- diamond cubic Si (Fd-3m), Sn on Si's site next to interstitial Co, charge +1, spin 1, about C2v symmetry, nucleus: Si with 4 Si at 2.35 to 2.36 Å, 4.53 Å from the atom with the most spin, mean of 4 alike: PBEsol on HSE06 geometries site spin magnetisation (Voronoi-cell integration) 0.015 electrons
- amorphous In-Ga oxide (In:Ga = 1:1), In atom (neighbours O at 2.02, 2.05, 2.09 and 2.18 Å; nearest metal Ga at 3.10 Å; 2.2 Å from the defect) at an O vacancy with one H 3.1 Å away (charge 0; as H on metal; the missing O was bonded to 1 In and 2 Ga; the metals nearest to the vacant site are Ga at 1.9 Å, Ga at 2.2 Å, In at 2.2 Å, Ga at 2.6 Å and Ga at 3.5 Å): HSE06 on r2SCAN geometries (remark: a learned potential made the glass; it may ionize in a larger cell; this form is never the stable one in HSE06) N_s↑ − N_s↓ in the atom's PAW sphere 0.020 electrons, on-site p spin magnetisation within the PAW radius 0.015 electrons, local d spin magnetization in the PAW sphere 0.007 electrons
- the reaction Al(N(CH3)2)2(EtCp)* → Al(N(CH3)2)(EtCp)* + N(CH3)2* on Al-terminated NiAl(100): rev-vdW-DF2 (remark: this method puts whole depositions too far uphill; an adsorbate's ring lies on the surface, and has nearly left its metal) ΔE_rxn (species adsorbed separately) -0.20 eV
- bare Ti(0001), ordered monolayer of the amine C4H11N (R-NH2 → RNH2*, R = butyl): optB88-vdW on rev-vdW-DF2 geometries (remark: this kind of calculation missed its lab check; r2SCAN+rVV10's magnetism here may be an artefact; at one density or more, without spin, though the layer may be magnetic) packing density with the lowest energy per molecule among 3.85, 4.49 and 5.39 3.85 molecules/nm²
- OH-terminated amorphous Ta2O5 (4.7 OH nm⁻²), surface O atom (bonded to 2 H and Ta; donating an H bond to Br; 2.0 Å below the adsorbate-free surface's top heavy atom) beside reacted HBr (split into Br (on Ta) and H (on O)), adsorbate coverage of 0.79 per nm²: r2SCAN ΔSCF on r2SCAN+rVV10 geometries (remark: its lab check passed, but had no case like this; one small patch, and a learned potential made the glass; the surface is metastable, as it has a lower form; other products may be lower) binding energy E_b of the oxygen 1s level with respect to the vacuum level of the surface without adsorbates (calibrated to one measured line) 538.63 eV, O 1s binding energy shift relative to the substrate peak 3.40 eV, initial-state contribution to the O 1s core-level shift relative to the substrate peak 1.47 eV, final-state (screening) contribution to the O 1s binding energy shift from the substrate line 1.93 eV
- water attack on SiH(SiH3)2-H (a cluster analogue of silicon) with Si–H bond rupture in aqueous media, associative reaction in pure water with 6 more waters included explicitly: B3LYP-D4/C-PCM (remark: this method missed its lab check) free-energy increase ΔG at 25 °C between the two states identified by ωB97M-V as setting the barrier 123.3 kJ mol⁻¹
- hexagonal La2O3, N-Al pair (N_O–Al_La), charge-state-specific ground-state geometry: r²SCAN (remark: not checked against measurements) trace of the relaxation volume tensor for q = -1, E_F at the VBM -2.6 Å^3, defect relaxation volume in charge state -1 at E_F = E_CBM -2.9 Å^3, ∂E^f/∂ε_biax, (001) plane, tensile ε > 0, q = -1, E_F = VBM 138 meV/%, rate of change of the formation energy with uniaxial-stress tensile strain along [100], q = -1, Fermi energy at the valence band edge, lowest value over orientations 25 meV/%, max. dE_f/dε over orientations (uniaxial stress ∥ [100], tensile ε > 0, q = -1, E_F = E_VBM) 27 meV/%
- F occupying an interstitial site under the Si-terminated (10-11) surface of hex-MoSi2, F adlayer at 9.8 at./nm² (7 at./cell), most weakly held atom buried at its energetically preferred site 2.15–4.3 Å down, rest of the layer still on the surface: rev-vdW-DF2 (remark: this method missed its lab check on pure metals; metastable, as a structure with a displaced host atom lies lower; reference state: metastable, as a structure with a displaced host atom lies lower) ΔE vs. F(ads) 4.40 eV